Simulation summary

| Crystal | Symmetry | System | Method | Remark | Result |
|---|---|---|---|---|---|
| YAl2In3Te6 | C2/m, No. 12 | - | r2SCAN meta-GGA | - | average volume per atom 31 Å³/atom |
| TaNb2Ru5 | Pbam | (100) surface, 5.4 Å film | HISS | doubtful: it includes the strain energy of another functional's geometry | surface energy 3.4 J m⁻² |
| TeO2 (tellurium dioxide) | Fdd2, No. 43 | (010)-oriented surface, film 13.2 angstroms in thickness | HSE06 hybrid DFT | - | mean nearest-neighbor separation 1.856 angstrom; separation of the film's two opposite outermost atomic planes 10.77 angstrom; shortest interatomic distance 1.790 angstrom |
| elpasolite K2NaCrF6 | - | neutral potassium vacancy (VK), 30 atoms per supercell | r2SCAN meta-GGA | doubtful | calculated max. energy gap near E_F 3.176 eV |
| WSe6ICl6 | P-1, No. 2 | sulfur atom occupying a selenium lattice site (SSe) (site 3 of 3), sublattice concentration 1/12 | rVV10 | - | D(E) averaged from about 0.4 eV below to about 0.4 eV above E_F 0.559 states/eV per atom |
| CaZnIn | P31m, No. 157 | neutral zinc vacancy (VZn), 27 atoms per supercell | r2SCAN meta-GGA | - | D(E) averaged from about 0.4 eV below to about 0.4 eV above E_F 0.494 states/eV per atom |
| CsHg2InSe4 | I222 | (010) surface, 12.6 Å film | WC | doubtful: it includes the strain energy of another functional's geometry | surface energy 0.1 J m⁻² |
| Mg6ZnHgSe6Te2 | Cm, No. 8 | - | PET-OMAD-S (machine-learned potential) | - | K_0 44 GPa |